First-principles data

We ran r2SCAN on Mn5Fe5Ga2 [C2/m] and found that its crystal density is 7.36 g cm⁻³, its energy above the convex hull of competing phases is 103 meV atom⁻¹, its energy of cohesion is 3.77 eV atom⁻¹ and its D(E_F) is 0.52 per eV per atom. We ran r2SCAN+rVV10 on ordered Cd0.25Zn0.75Te [I-42m, No. 121] and found that its modulus of rigidity is 21 GPa and its Young modulus is 56 GPa. We ran r2SCAN on Rh4Zn3Al [I4/mmm] and found that its modulus of rigidity is 95 GPa and its Young modulus is 246 GPa. We ran r2SCAN on Sm2Ir2Cd [Immm] and found that its compression modulus is 110 GPa. In the lab, Ag2HgGeS4 (orthorhombic) shows a density of 5.629 g/cm³ (calculated from X-ray cell). When Ag2HgGeS4 [Pc] is calculated with r2SCAN+rVV10, the crystal density is 5.63 g cm⁻³, the energy above the convex hull of competing phases is -6 meV atom⁻¹ and the energy of cohesion is 3.22 eV atom⁻¹. When Sr2Pd3Sb3 [Immm, No. 71] is calculated with a search for other structures (r2SCAN+rVV10, from learned potentials' guesses), the energy of the lowest competing structure found in a search relative to this crystal is -10 meV atom⁻¹. When La3SbTe2 [Immm, No. 71] is calculated with r2SCAN+rVV10, the magnetization M is 0.00 μB per atom. We ran r2SCAN on Zr3Ga [Pm-3m, No. 221] and found that its enthalpy of formation is -0.35 eV atom⁻¹. We ran r2SCAN+rVV10 on the ZnIn2GeN4(100) surface [Pmn21, No. 31] (remark: from the mean of two faces 1.2 eV apart) and found that its VBM depth below vacuum (semi-local functional) is 5.78 eV and its χ (semilocal DFT) is 4.86 eV. When the (11-20) surface of Ta2Cr3Si [P63/mmc] (no spin) is calculated with r2SCAN+rVV10, the surface energy is 3.60 J m⁻². When Y36Ir12CO12 [P1] (no spin) is calculated with r2SCAN, the atomic volume is 20.2 Å^3/atom. When CsErW2O8 [C2/c, No. 15] is calculated with HSE06 (remark: 4f levels left out), the calculated smallest direct gap is 4.93 eV. When chlorine in an interstitial position (Cl_i) in Pd15InBi4 [P4/mmm, No. 123] is calculated with r2SCAN, the interstitial chlorine binding energy is -0.39 eV, the effective volume of one added chlorine atom is 34.4 Å3 and the change in total magnetization of the cell upon insertion of one Cl atom is 0.00 μ_B. We ran r2SCAN+rVV10 on BiCu3Se4 [I-42m, No. 121] and found that its crystal density is 6.45 g cm⁻³, its energy above the convex hull of competing phases is 50 meV atom⁻¹, its energy of cohesion is 3.43 eV atom⁻¹ and its D(E_F) is 0.55 per eV per atom. When YBi16Sc15O48 [R3, No. 146] is calculated with r2SCANh, the atomic volume is 13.9 Å^3/atom. When CaLaPd2In4 [Amm2, No. 38] is calculated with r2SCAN, the crystal density is 7.58 g cm⁻³, the energy above the convex hull of competing phases is -2 meV atom⁻¹, the energy of cohesion is 3.72 eV atom⁻¹ and the D(E_F) is 0.44 per eV per atom. We ran r2SCAN+rVV10 on the (0001) surface of Bi2SbSe [R-3m] and found that its surface energy is 0.44 J m⁻². When Ni5Pt [Cmmm, No. 65] is calculated with r2SCAN, the compression modulus is 220 GPa. We ran HSE06 on Te2Br2Cl2 [P1] and found that its calculated energy gap is 2.04 eV. We ran r2SCAN on the (221) surface of GdPd3 [Pm-3m] and found that its vacuum work function is 3.81 eV. We ran r2SCAN on the (100) surface of Y2O2(SeO3) [P21/c] and found that its ionization potential (IP) is 6.53 eV. We ran evGW0 from r2SCAN on Mg2HgZnS4 [I-42m, No. 121] and found that its evGW0 direct band gap is 3.48 eV. We ran r2SCAN on boron in an interstitial position (B_i) in Zr6C3O2 [C2/m, No. 12] and found that its interstitial boron binding energy is 0.81 eV, its effective volume of one added boron atom is 5.1 Å3 and its change in total magnetization of the cell upon insertion of one B atom is 0.00 μ_B. We ran derived from HSE06, and from the study of a defect (r2SCAN, against HSE06's band edges, with one trapped carrier's self-interaction removed) on a magnesium-for-scandium substitution (MgSc) in wolframite-type scandium tantalate [P2/c, No. 13] and found that its ΔE between dopant acceptor level E_A and nearest band edge is 1.03 eV. We ran r2SCAN+D4 on the As3Se4(01-18) surface [R-3m, No. 166] and found that its surface energy is 0.14 J m⁻². When LaPd2In2 [P21/m] is calculated with r2SCAN, the enthalpy of formation is -0.76 eV atom⁻¹. We ran r2SCAN on HfMoP [P-62m, No. 189] and found that its enthalpy of formation is -1.03 eV atom⁻¹. We ran r2SCAN on the Zr4Co7Ga6(110) surface [Im-3m, No. 229] and found that its surface energy is 1.92 J m⁻². When a neutral C vacancy in Th2Mo2C3 [C2/m] is calculated with r2SCAN, the change in net magnetic moment per vacancy is 0.00 μ_B. When the (10-11) surface of Y2Au2Zn15 [R-3m] is calculated with r2SCAN, the surface energy is 1.24 J m⁻². When the LaNi2Si(0001) surface [R-3m, No. 166] is calculated with r2SCAN, the r2SCAN molecular adsorption energy of H2O is -0.72 eV. When Ca8O [Fm-3m, No. 225] (treated as non-magnetic) is calculated with r2SCAN, the enthalpy of formation is -0.58 eV atom⁻¹.